Calculated properties

Ta5Ge3 in I4/mcm (on the lattice of Mo5Ge3) was studied in GGA-PBE, where its density of states within about 0.4 eV of the Fermi level equals 0.442 states/eV per atom.
Within r2SCAN meta-GGA, Sc$_{6}$C$_{5}$N in C2/m is found to have a density of states within about 0.4 eV of the Fermi level of 0.589 states/eV per atom.
Within PBE+U, spinel zinc ferrite in Fd$\bar{3}$m (NM calculation) (remark: doubtful) is found to have a density of states within about 0.4 eV of the Fermi level of 0.941 states/eV per atom.
Zr$_{2}$Fe$_{3}$Ga in P6$_{3}$/mmc was studied in WC, where its density of states within about 0.4 eV of the Fermi level equals 0.731 states/eV per atom, its spin polarisation near the Fermi level equals 0.44 % and its largest spin moment on one atom equals 1.572 μB.
Ta7Fe6 in R-3m was studied in r2SCAN meta-GGA, where its density of states within about 0.4 eV of the Fermi level equals 0.833 states/eV per atom, its spin polarisation near the Fermi level equals 3.92 % and its largest spin moment on one atom equals 1.912 μB.
Li$_{4}$MnCo$_{3}$O$_{8}$ in R$\bar{3}$m was studied in GGA-PBE (remark: doubtful), where its density of states within about 0.4 eV of the Fermi level equals 0.266 states/eV per atom.
Ta$_{4}$MoS$_{8}$ in P$\bar{3}$m1 (uniaxially strained by +2.25% along [0001]) was studied in PBE+D3(BJ), where its density of states within about 0.4 eV of the Fermi level equals 0.487 states/eV per atom, its energy relative to the unstrained cell equals 1.632 meV/atom and its uniaxial stress, positive in tension equals 1.388 GPa.
Nb3VSe4Te4 in P3m1 (+1% biaxial strain in the (10-10) plane) was studied in PBE+D3(BJ) (remark: doubtful), where its density of states within about 0.4 eV of the Fermi level equals 0.716 states/eV per atom and its spin polarisation near the Fermi level equals -3.48 %.
Within GGA-PBEsol, RuIrCo in P3m1 ((0001) biaxial strain, ε = -1.5%) is found to have a density of states within about 0.4 eV of the Fermi level of 1.171 states/eV per atom, a largest spin moment on one atom of 1.260 μB, an energy relative to the unstrained cell of 14.43 meV/atom and a mean in-plane stress, positive in tension of -12.38 GPa.
Within GGA-PBEsol, HfWTi2O8 in Pm (-4.5% uniaxial strain along [100]) is found to have a density of states within about 0.4 eV of the Fermi level of 0.483 states/eV per atom, an energy relative to the unstrained cell of 8.961 meV/atom and a uniaxial stress, positive in tension of -5.355 GPa.
Within GGA-PBE, TiNb2Mo3N6 in P3m1 (+4.5% shear strain between [11-20] and [1-100]) is found to have a density of states within about 0.4 eV of the Fermi level of 0.427 states/eV per atom.
Within vdW-DF, Nb$_{3}$WNi$_{4}$Si$_{4}$ in Pm (constrained to the Nb$_{3}$WPd$_{4}$Si$_{4}$ lattice) is found to have a density of states within about 0.4 eV of the Fermi level of 0.631 states/eV per atom.
Within r2SCAN meta-GGA, Ta$_{6}$CAsN$_{4}$ in Pm is found to have a density of states within about 0.4 eV of the Fermi level of 0.192 states/eV per atom.
Within DFT-LDA, FeMgO$_{2}$ in C2/m (remark: not the ground state; doubtful) is found to have a density of states within about 0.4 eV of the Fermi level of 0.641 states/eV per atom.
Within GGA-PBE, spinel CoNi$_{2}$S$_{4}$ in Fd$\bar{3}$m is found to have a density of states within about 0.4 eV of the Fermi level of 0.502 states/eV per atom.
Within GGA-PBE, Cu$_{2}$Cd in P6$_{3}$/mmc (uniaxially strained by +2% along [11$\bar{2}$0]) is found to have a density of states within about 0.4 eV of the Fermi level of 0.347 states/eV per atom.